Calculated properties

Calculations on Sr2Sc4SO7 [C2/m, monoclinic] with vdW-DF (remark: doubtful: it includes the strain energy of another functional's geometry) yield an excess enthalpy over a mechanical mixture of Cmcm SrSc2O4 and Cmcm SrSc2S4 of 24.82 meV per atom.